Compound  Space group  Case  Method  Density of states within about 0.2 eV of the Fermi level [states/eV per atom]
Tl₂NbBr₂I₄  I4/mmm  at the lattice parameters of Cs₂NbBr₂I₄  vdW-DF3-opt2  0.987